With r2SCAN, we obtain for the (11-20) surface plane of MnCo<sub>3</sub>Al<sub>4</sub> [R-3m] an E<sub>surf</sub> of 1.93 J m⁻².
With r2SCAN, we obtain for Sc<sub>4</sub>Hf<sub>3</sub>TaN<sub>8</sub> [R-3m] a bulk modulus B of 252 GPa.
Calculations on Ag2GaBO4 [I-4] with TASK yield a calculated energy difference ΔE<sub>g</sub> between the smallest direct and fundamental band gaps in TASK of 0.34 eV.
With the study of doping limits (r2SCAN+rVV10, against HSE06's band edges), we obtain for CdSb<sub>2</sub>O<sub>6</sub> [P-31m] a p-type pinning energy relative to the VBM of 1.68 eV and an n-type doping limit below the conduction band minimum of -1.09 eV.
With r2SCAN, we obtain for a neutral O vacancy (V<sub>O</sub>) in calcite LuBO<sub>3</sub> [R-3c] (O-rich regime) an E<sub>form</sub> of 6.86 eV.
Calculations on YScSb [P4/nmm] with r2SCAN (remark: the magnetic order is undecided) yield a magnetic moment per atom of 0.12 μB/atom.
Calculations on RbAl<sub>7</sub>O<sub>2</sub>N<sub>6</sub> [I-4m2] (carriers: electrons) with HSE06 with spin-orbit coupling where it matters, at 300 K yield a conduction-band DOS effective mass from HSE06 of 0.73 m0.
Calculations on RaAc7Sb5Te2Se [P4/mmm] with r2SCAN+rVV10 yield a magnetic moment per atom of 0.00 μB/atom.
Calculations on the (103) surface of In4Sb3Se [I-42m] with r2SCAN+rVV10 yield an E<sub>surf</sub> of 0.46 J m⁻².
Calculations on the (130) surface plane of CaO [Cmcm] with r2SCAN yield an E<sub>surf</sub> of 0.70 J m⁻². As measured, CaO (Fm-3m) has a mean surface energy of 1.37 J/m² (powder, 296 K, surface enthalpy from heat of solution, heat of dissolution).
Calculations on ordered Ac<sub>2</sub>Te<sub>0.5</sub>S<sub>2.5</sub> [Cc] with r2SCAN+rVV10 yield a V/N of 29.4 Å³/atom.
With r2SCAN, we obtain for WMo<sub>2</sub>C<sub>3</sub> [P4/mmm] a magnetic moment per atom of 0.00 μB/atom.
With r2SCAN, we obtain for a H interstitial (H<sub>i</sub>) in Mg<sub>3</sub>InTe<sub>4</sub> [Pm-3m] an E<sub>b</sub> of one added H atom of -1.41 eV and a volume change on inserting one H atom of 13.6 Å^3.
Calculations on LiNi<sub>3</sub>O<sub>6</sub> [C2/m] with r2SCAN yield a formation enthalpy of -1.19 eV per atom.
Calculations on PbBi<sub>5</sub>O<sub>7</sub>(NO<sub>3</sub>)<sub>4</sub>F [P1] with G0W0 from r2SCAN yield a calculated E<sub>g</sub> (G0W0) of 2.73 eV.
Calculations on CeY<sub>2</sub>Nb<sub>3</sub>O<sub>12</sub> [C2/c] with r2SCANh (remark: the magnetic order is undecided) yield a magnetic moment per atom of 0.06 μB/atom.
Calculations on Ba<sub>2</sub>Nb<sub>4</sub>O<sub>7</sub> [I4/mmm] with PBEsol yield a D<sub>calc</sub> of 6.82 g cm⁻³, a decomposition energy ΔE<sub>d</sub> (compound minus competing phases) of 59 meV per atom and a density of states at the Fermi level of 0.28 per eV per atom.
With HSE06, we obtain for La<sub>3</sub>AsTe<sub>3</sub> [P2<sub>1</sub>3] a calculated lowest direct bandgap of 1.32 eV.
Calculations on FeNi<sub>2</sub> [Cmcm] with r2SCAN yield a shear modulus G of 79 GPa and a modulus of elasticity of 209 GPa.
Calculations on B4 Na1 Sb2 Sc3 [P-3m1, no. 164] with r2SCAN yield a magnetic moment per atom of 0.00 μB/atom.
With r2SCAN, we obtain for the (105) surface of Ni2Pd3Pt5 [P4/mmm] an E<sub>vac</sub> − E<sub>F</sub> of 5.27 eV.
With r2SCAN+rVV10, we obtain for AgMg<sub>4</sub>In<sub>4</sub>SnTe<sub>12</sub> [C2] a V/N of 35.1 Å³/atom.
With a learned potential, harmonic, on a structure that the potential relaxed and DFT didn't, we obtain for NiRh<sub>3</sub>Al<sub>5</sub>O [P-4m2] a lowest Γ-point optical phonon frequency from a machine-learned potential (negative if imaginary) of 15 cm⁻¹, a highest Γ-point phonon frequency without LO-TO splitting (machine-learning potential) of 1126 cm⁻¹, a phonon ω<sub>min</sub> over cell-doubling q (ML potential, < 0 if imaginary) of -29 cm⁻¹, a largest imaginary phonon frequency from a machine-learning potential (given as negative, 0 if none) of -29 cm⁻¹ and a phonon ω<sub>max</sub> (MLIP) of 1130 cm⁻¹.
Calculations on NaLiZnSnS<sub>4</sub> [I-4] with HSE06 yield a calculated E<sub>g</sub> of 2.76 eV.